Calculated properties

Q: What does r²SCAN on r²SCAN+rVV10 geometries give for intact adsorbed tBuOH on bare Rh(111) (coverage 1.01 per nm²)?
A: The WF after adsorption is 3.96 eV.

Q: What does r²SCAN on r²SCAN+rVV10 geometries give for the adsorbed product of the step Ta(NtBu)(NEt2)3 → Ta(NtBu)(NEt2)2* + NEt2* on bare TiN (100) substrate (coverage 0.86 per nm²) (remark: the product may have lower forms)?
A: The WF after adsorption is 2.17 eV.

Task: estimate the r²SCAN on r²SCAN+rVV10 geometries result for reacted Cl2 (split into 2 × Cl (on Ta)) on bare Ta(110) (coverage 0.81 per nm²) (remark: other products may be lower).
Answer: WF after adsorption 4.66 eV

Q: What does r²SCAN on r²SCAN+rVV10 geometries give for intact adsorbed Ru(EtCp)2 on bare NiSi(010), in the setting Pnma, whose b is the shortest axis (coverage 0.44 per nm²) (remark: the thin slab distorts; the surface is metastable, as it has a lower form; partly dissociated, with a bond stretched by over 18%)?
A: The WF after adsorption is 4.02 eV.

Task: estimate the r²SCAN on r²SCAN+rVV10 geometries result for the adsorbed product of the step W(CO)6 → W(CO)5* + CO* on bare Al(111) (coverage 0.91 per nm²) (remark: the product may have lower forms).
Answer: WF after adsorption 4.60 eV

Task: estimate the r²SCAN on r²SCAN+rVV10 geometries result for intact adsorbed (1,3-cyclohexadiene)(methylcyclopentadienyl)iridium on clean Ir(111) (coverage 0.98 per nm²) (remark: partly dissociated, with a bond stretched by over 18%).
Answer: WF after adsorption 3.88 eV

Task: estimate the r²SCAN on r²SCAN+rVV10 geometries result for reacted WCl5 (split into Cl4W (on Si and Ti) and Cl (on Ti)) on bare C54-TiSi2(001) (coverage 0.64 per nm²) (remark: the thin slab distorts; the surface is metastable, as it has a lower form; other products may be lower).
Answer: WF after adsorption 4.45 eV

Q: What does r²SCAN on r²SCAN+rVV10 geometries give for reacted H2 (split into 2 × H (on Pd)) on clean Pd(111) (coverage 0.95 per nm²) (remark: other products may be lower)?
A: The WF after adsorption is 5.31 eV.